[r2SCAN+rVV10] wurtzite-structure Al0.67Sc0.33N with 4.17% of its cation sites occupied by In, fully relaxed, single Al30Sc16In2N48 SQS: average Born effective charge of N perpendicular to the c axis = -2.76 e, mean Born dynamical charge of N along [0001] or [001] (c axis) = -2.93 e
[r2SCAN+rVV10] K substituting for Pb at the head-to-tail 90° (101) domain wall in tetragonal PbTiO3, charge state -1, defect at fractional coordinates (0, 0, 0) of the nonpolar parent cell, one defect per 89 Å² of domain wall (remark: not checked against measurements; the periodic cell distorts the wall's potential step; uncorrected for its images' field, which can attract the wall; a lower bound): highest overall energy barrier for domain-wall motion past the defect in the easier direction = 0.127 eV, overall barrier to wall passage through the defect, higher-barrier direction = 0.180 eV
[optB88-vdW//rev-vdW-DF2] atomic O adsorbed on Mo(110) precovered with 4.6 O per nm², 1.75 nm² cell (remark: the same calculation in rev-vdW-DF2 missed its lab check on clean surfaces; the clean surface's cell may differ in width): change in adsorbate binding energy from the clean surface (positive = weakened, negative = strengthened) = 0.19 eV
[transition-state theory on r2SCAN+rVV10] wurtzite-structure (B4) CoO(0001) with 5.7 bridging OH per nm², standing in for the native oxide of cobalt, reaction MoCl5 → MoCl4* + Cl* at a full inhibitor layer of acetic acid (bound by AcOH + OH* → C2H3O2* + H2O; 5.7 per nm²), less one molecule per cell,, lateral cell area 1.40 nm², under 10 Pa of gas (remark: not checked against measurements; from a constrained structure, not a true saddle; its electronic state is in doubt; the rate leaves out the wait in a deeper state, so may be far too fast; the top may be a constrained point on the way into the layer; with estimated vibrations): Arrhenius activation energy of the reaction from the adsorbed state at 400 °C = 0.40 eV, log10 of the forward prefactor in s⁻¹ at 400 °C, with the adsorbed state as the initial state = 13.2, log10 k_fwd (k_fwd in s⁻¹, adsorbed reactant) at 400 °C = 10.2, log10 of the reactive sticking coefficient at 400 °C = 0.0
[r2SCAN-D4/SMD//B3LYP-D4] H2PO4⁻-mediated Si–O bond scission in the SiO2 model cluster Si(OSiH3)2(OH)-OSiH3 in water, explicit solvation by 3 further H2O, 1 mol dm⁻³ etchant, by an associative mechanism (remark: this method missed its lab check; the change with temperature is unreliable): base-10 logarithm of the per-bond Eyring rate in s⁻¹ at 80 °C and an etchant concentration of 1 mol L⁻¹ = 3.8, base-10 logarithm of the per-bond Eyring rate in s⁻¹ at 160 °C and an etchant concentration of 1 mol L⁻¹ = 3.4
[r2SCAN+rVV10] freestanding (111)-oriented film of cubic ZrO2 (P-43m, 4 cation layers thick), clean slab with symmetry constraints (remark: the same calculation in HSE06 missed its lab check; keeps its phase only while its symmetry is held; the k-mesh can miss a band edge): ionisation energy I from bulk Ev at the face with higher E_vac = 7.64 eV, depth of the bulk valence band maximum below the lower of the two surface vacuum levels = 7.57 eV
[r2SCAN+rVV10] NH2/H-terminated AlN(10-10) (one NH2 on each surface Al, one H on each surface N), band of the rock of NH2 bonded to Al (mixed with the Al-N stretch of NH2 bonded to Al; motion of the slab's own bonds; 7 modes per cell) at the reacting site before the step N-H* + HfCl4 → N-HfCl3* + HCl, 0.9 nm² surface cell (remark: not checked against measurements): IIR per cell (E ⊥ surface) = 79 km/mol
[RPBE on rescaled r2SCAN geometries] TiSi2 (space group Fddd), free-standing 0.87 nm thick (111) film, 14-atomic-layer slab, Si termination on both sides, each truncated 0.28 Å above the underlying Si layer, axes chosen so that a < b < c (remark: this method missed its lab check on elements' work functions; partly reconstructed from the ideal cut): work function Φ = 4.87 eV